* In3GaSe5S (space group P1): DFT-PBE ΔHf -0.45 eV/atom
* Mg5Al3 (space group Amm2): MACE-MPA-0 (machine-learned potential) ΔHf 0.02 eV/atom